{"formula": "K2Pd2Sn", "sg": "P-3m1", "xc": "r²SCAN+rVV10", "net magnetization [μ_B/atom]": 0.00}
{"formula": "Sc5Sb4Te", "sg": "Immm", "xc": "r2SCAN", "net magnetization [μ_B/atom]": 0.00}
{"formula": "cubic CaTe", "sg": "F-43m, cubic", "xc": "r2SCAN", "net magnetization [μ_B/atom]": 0.00}
{"formula": "trigonal Li2NiO2", "sg": "P-3m1, trigonal", "xc": "HSE06", "remark": "the magnetic order is undecided", "net magnetization [μ_B/atom]": 0.00}
{"formula": "tetragonal NaCuTe", "sg": "P4/nmm, tetragonal", "xc": "HSE06+D3", "net magnetization [μ_B/atom]": 0.00}
{"formula": "rhombohedral Sr3Ga2O6", "sg": "R-3m, rhombohedral", "xc": "r2SCAN", "net magnetization [μ_B/atom]": 0.00}
{"formula": "gamma-Ca2SiO4", "sg": "Pnma, orthorhombic", "xc": "PBE0", "net magnetization [μ_B/atom]": 0.00}
{"formula": "cubic Cr3Ge", "sg": "Pm-3n, cubic", "xc": "r2SCAN", "net magnetization [μ_B/atom]": 0.00}
{"formula": "trigonal Mg2In7", "sg": "P-31m, trigonal", "xc": "r2SCAN", "net magnetization [μ_B/atom]": 0.00}
{"formula": "trigonal SiTe2", "sg": "P-3m1, trigonal", "xc": "LDA", "net magnetization [μ_B/atom]": 0.00}
{"formula": "Y3RhSi3", "sg": "C2/m", "xc": "r2SCAN", "net magnetization [μ_B/atom]": 0.00}
{"formula": "tetragonal MgZnSi2As4", "sg": "I-4, tetragonal", "xc": "HSE06", "net magnetization [μ_B/atom]": 0.00}
{"formula": "orthorhombic YAlN2", "sg": "Pmc21, orthorhombic", "xc": "HSE06", "net magnetization [μ_B/atom]": 0.00}
{"formula": "orthorhombic LaPdSi2", "sg": "Cmcm, orthorhombic", "xc": "r2SCAN", "net magnetization [μ_B/atom]": 0.00}
{"formula": "rhombohedral Sb2Te3", "xc": "r²SCAN+rVV10", "net magnetization [μ_B/atom]": 0.00}
{"formula": "triclinic ZnV4(PO4)6", "sg": "P-1, triclinic", "xc": "r²SCAN+U", "net magnetization [μ_B/atom]": 0.00}